Q: What does HSE06 give for Mg on Hf's site next to a vacancy of O in HfO2 (space group Pca21) (charge -1, spin 1/2, on the O site with 3 Hf at a mean 2.10 Å, about C1 symmetry, nucleus: O with 4 Hf at 2.06 to 2.25 Å, 5.46 Å from the atom with the most spin) (remark: the electron may be partly the host's own)?
A: The Fermi contact hyperfine coupling a_iso of ¹⁷O is -11.9 MHz, the ¹⁷O anisotropic HFCC A_aniso (A∥ = A_iso + 2A_aniso) is -1.61 MHz, the nuclear quadrupole coupling constant of ¹⁷O is -1.17 MHz, the EFG asymmetry (V_xx − V_yy)/V_zz is 0.50, the local spin population from Voronoi analysis is 0.011 electrons and the net s-electron spin within the atom's projector augmented-wave sphere is 0.001 electrons.

Q: What does PBEsol on HSE06 geometries give for a defect pair of a La atom occupying an Al lattice site and an Y atom occupying an Al lattice site (La_Al–Y_Al) in sapphire (Al2O3) (charge -1, spin 1/2, about C1 symmetry, nucleus: O with 2 Al at 1.78 to 1.93 Å, 1 Y at 2.08 Å and 1 La at 2.34 Å, 2.08 Å from the atom with the most spin)?
A: The Fermi contact hyperfine coupling a_iso of ¹⁷O is -1.32 MHz, the ¹⁷O anisotropic HFCC A_aniso (A∥ = A_iso + 2A_aniso) is -2.36 MHz, the nuclear quadrupole coupling constant of ¹⁷O is -4.05 MHz and the local spin population from Voronoi analysis is 0.053 electrons.

Q: What does DD-PBE0 on HSE06 geometries give for a defect pair of a La atom occupying a Zr lattice site and an Y atom occupying a Zr lattice site (La_Zr–Y_Zr) in hafnium zirconium oxide HfZrO4 (space group Pc, #7) (polar orthorhombic phase, Hf and Zr in alternate (001) planes, charge -1, spin 1/2, about C1 symmetry, nucleus: O with 1 Hf at 2.06 Å, 1 O at 2.12 Å, 1 Y at 2.23 Å and 1 La at 2.29 Å, with the most spin) (remark: this charge is never the stable one)?
A: The Fermi contact hyperfine coupling a_iso of ¹⁷O is -53.6 MHz, the ¹⁷O anisotropic HFCC A_aniso (A∥ = A_iso + 2A_aniso) is -87.7 MHz, the nuclear quadrupole coupling constant of ¹⁷O is -9.50 MHz and the local spin population from Voronoi analysis is 0.538 electrons.

Task: estimate the HSE06 result for S on O's site next to Zr on Si's site in α-quartz SiO2 (space group P3221) (charge +1, spin 1/2, about C1 symmetry, nucleus: O with 2 Si at 1.61 to 1.62 Å, 3.24 Å from the atom with the most spin).
Answer: Fermi contact hyperfine coupling a_iso of ¹⁷O -7.42 MHz, ¹⁷O anisotropic HFCC A_aniso (A∥ = A_iso + 2A_aniso) -2.13 MHz, nuclear quadrupole coupling constant of ¹⁷O -5.38 MHz, EFG asymmetry (V_xx − V_yy)/V_zz 0.24, local spin population from Voronoi analysis 0.017 electrons and net s-electron spin within the atom's projector augmented-wave sphere 0.001 electrons

Q: What does HSE06 give for Ga on Zr's site next to Ti on Zr's site in monoclinic ZrO2 (space group P21/c) (charge 0, spin 1/2, about C1 symmetry, nucleus: O with 1 Ga at 1.92 Å, 1 Ti at 2.02 Å and 1 Zr at 2.13 Å, 2.49 Å from the atom with the most spin) (remark: a lower, rearranged state exists)?
A: The Fermi contact hyperfine coupling a_iso of ¹⁷O is -14.8 MHz, the ¹⁷O anisotropic HFCC A_aniso (A∥ = A_iso + 2A_aniso) is -10.0 MHz, the nuclear quadrupole coupling constant of ¹⁷O is 4.07 MHz, the EFG asymmetry (V_xx − V_yy)/V_zz is 0.48, the local spin population from Voronoi analysis is 0.058 electrons and the net s-electron spin within the atom's projector augmented-wave sphere is 0.002 electrons.

Task: estimate the DD-PBE0 on HSE06 geometries result for a defect pair of a Na atom occupying a Mg lattice site and the Mg vacancy (Na_Mg–V_Mg) in magnesium oxide MgO (space group Fm-3m, #225) (charge 0, spin 3/2, about Cs symmetry, nucleus: O with 6 Mg at 2.07 to 2.14 Å, 2.8 Å from the atom with the most spin).
Answer: Fermi contact hyperfine coupling a_iso of ¹⁷O -2.64 MHz, ¹⁷O anisotropic HFCC A_aniso (A∥ = A_iso + 2A_aniso) -3.08 MHz, nuclear quadrupole coupling constant of ¹⁷O -1.01 MHz and local spin population from Voronoi analysis 0.051 electrons

Task: estimate the DD-PBE0 on HSE06 geometries result for P on Si's site next to P on Si's site in Si2N2O (space group Cmc21) (charge +1, spin 1/2, about C1 symmetry, nucleus: O with 1 P at 1.50 Å, 2.22 Å from the atom with the most spin) (remark: this charge is never the stable one).
Answer: Fermi contact hyperfine coupling a_iso of ¹⁷O -236 MHz, ¹⁷O anisotropic HFCC A_aniso (A∥ = A_iso + 2A_aniso) -24.4 MHz, nuclear quadrupole coupling constant of ¹⁷O -5.06 MHz and local spin population from Voronoi analysis 0.170 electrons

Task: estimate the HSE06 result for a defect pair of a C atom occupying an O lattice site and a Mg atom occupying a Ga lattice site (C_O–Mg_Ga) in monoclinic Ga2O3 (charge +2, spin 1/2, on the O site with 3 Ga at a mean 1.91 Å and the Ga site with 6 O at a mean 2.00 Å, about C1 symmetry, nucleus: O with 1 C at 1.37 Å and 2 Ga at 1.94 to 2.19 Å, 1.37 Å from the atom with the most spin).
Answer: Fermi contact hyperfine coupling a_iso of ¹⁷O -8.51 MHz, ¹⁷O anisotropic HFCC A_aniso (A∥ = A_iso + 2A_aniso) -15.1 MHz, nuclear quadrupole coupling constant of ¹⁷O -6.86 MHz, EFG asymmetry (V_xx − V_yy)/V_zz 0.88, local spin population from Voronoi analysis 0.082 electrons and net s-electron spin within the atom's projector augmented-wave sphere 0.001 electrons

Task: estimate the DD-PBE0 on HSE06 geometries result for a defect pair of a P atom occupying a Si lattice site and an Y atom occupying a Hf lattice site (P_Si–Y_Hf) in HfSiO4 (space group I41/amd, #141) (charge -1, spin 1/2, about C1 symmetry, nucleus: O with 1 P at 1.58 Å, 1 Hf at 2.24 Å and 1 Y at 2.32 Å, 1.58 Å from the atom with the most spin) (remark: this charge is never the stable one).
Answer: Fermi contact hyperfine coupling a_iso of ¹⁷O -8.21 MHz, ¹⁷O anisotropic HFCC A_aniso (A∥ = A_iso + 2A_aniso) -3.29 MHz, nuclear quadrupole coupling constant of ¹⁷O -5.66 MHz and local spin population from Voronoi analysis 0.017 electrons

Q: What does DD-PBE0 on HSE06 geometries give for a defect pair of a P atom occupying a Si lattice site and the O vacancy (P_Si–V_O) in zircon (ZrSiO4) (charge 0, spin 1/2, about Cs symmetry, nucleus: O with 1 Si at 1.63 Å and 2 Zr at 2.12 to 2.28 Å, 5.77 Å from the atom with the most spin)?
A: The Fermi contact hyperfine coupling a_iso of ¹⁷O is -11.5 MHz, the ¹⁷O anisotropic HFCC A_aniso (A∥ = A_iso + 2A_aniso) is -0.64 MHz, the nuclear quadrupole coupling constant of ¹⁷O is -2.99 MHz and the local spin population from Voronoi analysis is 0.006 electrons.

Task: estimate the PBEsol on HSE06 geometries result for Ag on Zn's site next to Ga on Zn's site in wurtzite ZnO (space group P63mc) (charge +1, spin 1/2, about C1 symmetry, nucleus: O with 4 Zn at 1.97 to 2.02 Å, 3.04 Å from the atom with the most spin).
Answer: Fermi contact hyperfine coupling a_iso of ¹⁷O -11.5 MHz, ¹⁷O anisotropic HFCC A_aniso (A∥ = A_iso + 2A_aniso) -2.35 MHz, nuclear quadrupole coupling constant of ¹⁷O 0.36 MHz and local spin population from Voronoi analysis 0.017 electrons

Q: What does PBEsol on HSE06 geometries give for a defect pair of a F atom occupying an O lattice site and a Ge atom occupying a La lattice site (F_O–Ge_La) in hexagonal La2O3 (space group P-3m1, #164) (charge -1, spin 1/2, on the O site with 4 La at a mean 2.39 Å, about C1 symmetry, nucleus: O with 1 Ge at 1.93 Å and 3 La at 2.37 to 2.56 Å, 1.93 Å from the atom with the most spin) (remark: this charge is never the stable one)?
A: The Fermi contact hyperfine coupling a_iso of ¹⁷O is -3.54 MHz, the ¹⁷O anisotropic HFCC A_aniso (A∥ = A_iso + 2A_aniso) is -9.45 MHz, the nuclear quadrupole coupling constant of ¹⁷O is -2.47 MHz and the local spin population from Voronoi analysis is 0.071 electrons.